| Compound | System | Method | Remark | Zn 2p core-level binding energy shift relative to the Zn average in the defect-free film [eV] |
|---|---|---|---|---|
| amorphous InGaZnO4 (a-InGaZnO4) | Zn atom (neighbours O at 1.91, 1.93, 1.96 and 2.03 Å; nearest metal Ga at 2.92 Å), defect-free, melt-quenched sample 3 | LAK ΔSCF on r²SCAN geometries | not checked against measurements; a learned potential made the glass | -0.41 |